Simulation summary

formula; symmetry; case; functional; remark; smallest-magnitude principal value of the ²⁹Si hyperfine tensor [MHz]; intermediate-magnitude principal value of the ²⁹Si hyperfine tensor [MHz]; largest-magnitude principal value of the ²⁹Si hyperfine tensor [MHz]
diamond cubic Si; Fd-3m; Al on Si's site next to N on Si's site, charge -1, spin 1/2, about Cs symmetry, nucleus: Si with 4 Si at 2.35 to 2.36 Å, 5.84 Å from the atom with the most spin, mean of 2 alike; HSE06 hybrid DFT; the isotropic part lacks core polarization; -17.5; -18.0; -23.6